DFT results

## Nb5Mo3 (space group P4/mmm)
hybrid DFT (HSE06) results
remark: doubtful: it includes the strain energy of another functional's geometry
formation enthalpy: -0.12 eV per atom

## aluminum niobium oxide (AlNbO4) (space group P2)
optB86b-vdW results
remark: doubtful: it includes the strain energy of another functional's geometry
formation enthalpy: -2.76 eV per atom

## As2 Ga5 P1 Sb2 (space group I-4m2)
SevenNet-0 (machine-learned potential) results
formation enthalpy: -0.25 eV per atom

## strontium calcium nitride (SrCaN4) (space group C2)
DFT-PBEsol results
formation enthalpy: -0.63 eV per atom

## Ca5 Ir3 O8 S4 (space group Amm2)
DFT (r2SCAN) results
remark: doubtful
formation enthalpy: -1.69 eV per atom

## In5GaPAs5 (space group Cm)
SevenNet-0 (machine-learned potential) results
formation enthalpy: -0.24 eV per atom

## Br1 Cl3 Cs2 F2 Ge1 (space group Fmm2)
DFT (r2SCAN) results
formation enthalpy: -2.04 eV per atom

## Pt-Ni-Al-Co compound Pt4NiAl4Co (space group Amm2)
r2SCAN+rVV10 results
formation enthalpy: -0.79 eV per atom

## Fe-Co-Ni compound FeCoNi (space group P4/mmm)
DFT-PBEsol results
formation enthalpy: 0.01 eV per atom

## Ti-Nb-Al compound Ti2NbAl9 (space group Immm)
hybrid DFT (HSE06) results
remark: doubtful: it includes the strain energy of another functional's geometry
formation enthalpy: -0.46 eV per atom

## ZrSnSe4 (space group Imm2)
vdW-DF2 results
formation enthalpy: -0.82 eV per atom

## Nb-V-W compound NbV2W9 (space group Immm)
PET-MAD-S 1.6 (machine-learned potential) results
formation enthalpy: -0.07 eV per atom

## Ti-Pd-Cu compound TiPd5Cu2 (space group I4/mmm)
PET-MAD-S 1.6 (machine-learned potential) results
formation enthalpy: -0.42 eV per atom

## Ti-Ru compound Ti3Ru2 (space group P4/mmm)
DFT-PBEsol results
formation enthalpy: -0.61 eV per atom

## Mg-Pt compound MgPt8 (space group I4/mmm)
PET-OMAD-S (machine-learned potential) results
formation enthalpy: -0.26 eV per atom

## Ti-Pt-Au compound TiPt4Au4 (space group Cm)
DFT (r2SCAN) results
formation enthalpy: -0.32 eV per atom

## cobalt palladium selenide (CoPd2Se4) (space group C2/m)
rev-vdW-DF2 results
remark: doubtful: it includes the strain energy of another functional's geometry
formation enthalpy: -0.27 eV per atom

## gallium aluminum antimonide (GaAlSb2) (space group Pca21)
optB88-vdW results
remark: doubtful: it includes the strain energy of another functional's geometry
formation enthalpy: -0.10 eV per atom

## vanadium tin sulfide (V2Sn3S10) (space group C2/m), 2D slab, thickness 1 layer
r2SCAN+D3(BJ) results
formation enthalpy: -0.68 eV per atom

## B2 C2 Lu1 (space group P4/mbm)
PBEsol+D3(BJ) results
remark: doubtful: it includes the strain energy of another functional's geometry
formation enthalpy: -0.45 eV per atom

## niobium tungsten boride (NbWB) (space group Cmcm)
hybrid DFT (HSE06) results
remark: doubtful: it includes the strain energy of another functional's geometry
formation enthalpy: -0.61 eV per atom

## lanthanum ruthenium palladium silicide (LaRuPdSi2) (space group I-4m2)
hybrid DFT (HSE06) results
remark: doubtful: it includes the strain energy of another functional's geometry
formation enthalpy: -1.02 eV per atom

## Hf4V4Si3Ge (space group Amm2)
MACE-MPA-0 (machine-learned potential) results
formation enthalpy: -0.67 eV per atom

## Ge1 Sn7 Te8 (space group Cm)
MACE-MPA-0 (machine-learned potential) results
remark: doubtful: it includes the strain energy of another functional's geometry
formation enthalpy: -0.25 eV per atom

## Mg2Ge2S3Te3 (space group Cm)
r2SCAN+rVV10 results
remark: doubtful: it includes the strain energy of another functional's geometry
formation enthalpy: -0.48 eV per atom

## Co1 P1 S1 (space group Pmn21)
PET-OMat-S (machine-learned potential) results
formation enthalpy: -0.56 eV per atom

## BaFeCuGa5 (space group C2/m)
PET-OMat-S (machine-learned potential) results
formation enthalpy: -0.23 eV per atom

## GaAl4N2P3 (space group I-4m2)
MACE-MPA-0+D3(BJ) (machine-learned potential) results
formation enthalpy: -0.74 eV per atom

## Ba-Sr-In compound Ba2SrIn (space group P4/mmm)
DFT (LDA) results
remark: doubtful: it includes the strain energy of another functional's geometry
formation enthalpy: -0.21 eV per atom

## hafnium zirconium tantalum selenide (HfZrTa2Se8) (space group C2/m), 2D slab, thickness 1 layer
rVV10 results
formation enthalpy: -0.88 eV per atom

## zirconium titanium vanadium nitride (Zr2Ti4VN7) (space group Imm2)
DFT-PBEsol results
formation enthalpy: -1.75 eV per atom

## Sc3Si5 (space group P-62m)
DFT (r2SCAN) results
formation enthalpy: -0.63 eV per atom
experiment: Sc3Si5 (AlB2 type, P6/mmm): formation enthalpy -569 kJ/mol (298 K)